DFT results

single Pt atom adsorbed on the Mo(110) surface at a biaxial tensile strain of 3% by r2SCAN+rVV10 => distance to the nearest Mo atom (at the easiest hop's saddle) 2.46 Å, height above the clean surface's outermost atom (at the easiest hop's saddle) 1.90 Å, Bader charge (at the easiest hop's saddle) -0.81 e, magnitude of its Hirshfeld spin moment (at the easiest hop's saddle) 0.00 μB